Formula & Symmetry & System & Theory & Result \\
\hline
MgNiSn & F$\bar{4}$3m & - & r2SCAN & redness minus yellowness (a* − b*) -8.0 \\
HgGe6SiSb2 & I-4m2 & - & r2SCAN & ρ$_{calc}$ 5.82 g/cm³; ΔE vs. competing phases 93 meV per atom; E$_{coh}$ 3.26 eV per atom; DOS at the Fermi level 0.20 per eV per atom \\
ZnTiO$_{3}$ & R$\bar{3}$c & - & r2SCAN+rVV10 & average volume per atom 10.2 Å³/atom \\
BiInTeSe & R3m & - & HSE06+D3 & calculated E$_{g}$ 0.00 eV \\
Li$_{2}$MgSe$_{2}$ & P$\bar{3}$m1 & - & r2SCAN+rVV10 & ρ$_{calc}$ 3.52 g/cm³; ΔE vs. competing phases 20 meV per atom; E$_{coh}$ 3.51 eV per atom \\
Ba4Al4Ge3Si & P-6m2 & - & r2SCAN+rVV10 & ρ$_{calc}$ 4.47 g/cm³; ΔE vs. competing phases 1 meV per atom; E$_{coh}$ 3.97 eV per atom; DOS at the Fermi level 0.46 per eV per atom \\
ordered Mg$_{0.5}$Hg$_{0.5}$Se & I$\bar{4}$2d & - & r2SCAN & G-modulus 15 GPa; elastic modulus 42 GPa \\
half-Heusler MgCuSn & - & wavelength: 633, thickness: 10 & PBEsol, from the optical spectrum & ħω_p (Drude) 7.06 eV \\
GaTe & P-3m1 & temperature: 600, bands: hse06, carriers: holes, doping: 19 & r2SCAN's bands fitted to HSE06's (with spin-orbit coupling) & band-gap energy of the bands employed, from HSE06 with spin-orbit coupling (SOC) 0.88 eV \\
CdAlSbSe & Pmn2$_{1}$ & - & HSE06 & calculated minimum direct band gap 1.48 eV \\
KBeCl$_{2}$F & Pnma & - & r2SCAN & magnetic moment 0.00 μB/atom \\
Ga3Te2Se & Cmcm & - & r2SCAN+rVV10 & incompressibility 27 GPa \\